## TaSiC₂ (space group P6₃mc), (11-20) face, 4.8-Å-thick slab
GGA-PBE results
surface energy per unit area: 1.92 J/m²

## indium phosphide InP, film with its surfaces parallel to the (110) planes, around 8 angstroms thick, outermost phosphorus swapped out for antimony
GGA-PBEsol results
IP: 4.32 eV

## SnGeSb2Te5 (space group Cm), (010) surface, 6.2 Å film
HSEsol results
theoretical min. direct gap: 0.949 eV

## BiSbI2Br4, sheet
LDA results
conduction band minimum below the vacuum level: 4.21 eV

## Al2Cu, (110) film, about 8 Å thick
GGA-PBE results
E_vac − E_F: 4.62 eV

## LiO4Br, S substituting for Br in a sheet, 1 in 4
GGA-PBEsol results
remark: doubtful
energy of substitution: -6.15 eV

## Pb2Cd3HgSe2Te4 (space group Cm)
PET-MAD-S 1.6 (machine-learned potential) results
polycrystalline shear wave velocity: 1.337 km/s
elastic Debye temperature θ_D: 138.3 K

## Ca₂NBr (space group R-3m), neutral point defect V(N), +2.25% biaxial epitaxial strain on (0001) (ordered-phase indexing), 28-atom simulation cell, elemental phases as reference
SevenNet-0 (machine-learned potential) results
E_form: 2.92 eV

## ZrSeS, sheet
r²SCAN results
remark: doubtful
IP: 6.03 eV

## Zr2Co2PSb (space group R3m), neutral Sb vacancy, 24-atom cell
GGA-PBE results
theoretical largest gap near E_F: 0.240 eV
theoretical E_gap (HOMO-LUMO): 0.000 eV

## TiVC2 (space group R-3m), (11-20) surface, 4.5 Å film
GGA-PBE results
density of states within about 0.2 eV of the Fermi energy: 0.569 states/eV per atom

## barium hafnium telluride BaHfTe₃ (space group Pnma), (100) face, 8.0-Å-thick slab
PBE0@PBE results
theoretical electronic band gap: 2.36 eV

## Pb₆S₅Se (space group P-3m1), neutral point defect V(S) (site 3 of 3), supercell of 36 atoms
r²SCAN results
theoretical largest gap near E_F: 0.345 eV
theoretical E_gap (HOMO-LUMO): 0.345 eV

## ScBa₂CAs (space group P-6m2)
PET-OMat-S (machine-learned potential) results
elastic tensor component C11: 40.65 GPa
elastic tensor component C12: 42.05 GPa
elastic tensor component C13: 22.64 GPa
elastic tensor component C33: 77.89 GPa
elastic tensor component C44: 4.57 GPa

## infinite-layer CuCaO₂, point defect Sb(Ca), site fraction 1/8
SevenNet-0 (machine-learned potential) results
energy of substitution: 4.04 eV

## SrBaNF (space group R3m), (11-20) face, 7.7-Å-thick slab
PBE+D4 results
IP: 2.14 eV